r2SCAN+rVV10 predicts that an unsupported 8-cation-layer (011) slab cleaved from ferroelectric o-Hf0.5Zr0.5O2 (Pca21) (polar axis c, Hf and Zr in alternate planes, with 3 NH3 taken up on each face per 37 Å² cell) (remark: not checked against measurements) has a CN_eff (cation layer 1 from the polarization's positive face) of 6.2, a CN_eff (cation layer 2 from the polarization's positive face) of 6.9, a CN_eff (cation layer 3 from the polarization's positive face) of 6.3, a CN_eff (cation layer 4 from the polarization's positive face) of 6.5, a CN_eff (cation layer 5 from the polarization's positive face) of 6.4 and a CN_eff (cation layer 6 from the polarization's positive face) of 6.6. r2SCAN+rVV10 gives a substrate-free HfO2 film 5 cation layers thick, cut parallel to the (001) plane of the tetragonal P42/nmc crystal (indexed on a 3.6 × 3.6 × 5.2 Å cell, bare) (remark: not checked against measurements; it may have no barrier to the lower form; only metastable) an effective coordination number (ECN) in cation layer 1 from the surface, top and bottom averaged of 4.6, an effective coordination number (ECN) in cation layer 2 from the surface, top and bottom averaged of 5.8 and an effective coordination number (ECN) in cation layer 3 from the surface, top and bottom averaged of 6.1. r2SCAN+rVV10 predicts that a vacuum-separated ZrO2 (-111) slab containing 5 cation layers and constructed from the monoclinic structure (space group P21/c) (with 1 HCl taken up on each face per 44 Å² cell) (remark: not checked against measurements) has an effective coordination number (ECN) in cation layer 1 from the surface, top and bottom averaged of 6.3, an effective coordination number (ECN) in cation layer 2 from the surface, top and bottom averaged of 6.8 and an effective coordination number (ECN) in cation layer 3 from the surface, top and bottom averaged of 6.7.